HSE06 run on IrIn2 intermetallic [Fddd], biaxial ε∥ = +1.5%, (001) plane finished: density of states within about 0.4 eV of the Fermi level = 0.420 states/eV per atom, energy relative to the unstrained cell = 6.298 meV/atom, mean in-plane stress, positive in tension = 3.364 GPa